Calculated properties

Task: estimate the GGA-PBEsol result for GaAlO3 (R3m) (remark: doubtful).
Answer: density of states N(E) averaged over approximately E_F ± 0.2 eV 0.056 states/eV per atom

Task: estimate the GGA-PBEsol result for orthorhombic NbO4Ti (Cmmm) ((100) biaxial strain, ε = -1%).
Answer: density of states N(E) averaged over approximately E_F ± 0.2 eV 0.541 states/eV per atom, energy difference ΔE with respect to the unstrained lattice 4.183 meV atom⁻¹ and mean biaxial stress (tension positive) -6.135 GPa

Task: estimate the LDA result for tetragonal ordered KBr0.5I0.5 (P4/mmm).
Answer: softest optical mode frequency at q = 0 (negative if unstable) 51.48 1/cm

Q: What does GGA-PBEsol give for orthorhombic Mo2Ti (Fmmm) ((010) biaxial strain, ε = +1.5%)?
A: The unit-cell parameter a is 3.164 Å, the unit-cell parameter b is 4.449 Å, the lattice parameter c is 13.32 Å, the density is 8.495 g/cc, the mean distance to the closest neighbouring atom is 2.708 Å and the shortest Ti–neighbor distance in the first coordination shell is 2.730 Å.

Task: estimate the GGA-PBE result for rhombohedral InN5Sc2Y2 (R3m) ((11-20) biaxial strain, ε = -3%) (remark: doubtful).
Answer: CBM effective mass 0.34 m_e

Task: estimate the AM05 result for monoclinic HfO6Si2 (C2).
Answer: volume 15 Å³/atom

Task: estimate the EAM (force field) result for orthorhombic Al3Co2CuW2 (Pmmm) (+1.5% equibiaxial strain in (100), other strain components zero) (remark: doubtful: it relaxed to a cell whose proportions differ from the given one's by over 8%).
Answer: energy difference ΔE with respect to the unstrained lattice 5.952 meV atom⁻¹ and mean biaxial stress (tension positive) 4.225 GPa

Q: What does GGA-PBE give for trigonal ordered Hg0.25Cd0.75S (P3m1) (in the HgZn3S4 lattice)?
A: The mean distance to the closest neighbouring atom is 2.412 Å and the avg. NN distance at the Cd site (4 neighbors) is 2.413 Å.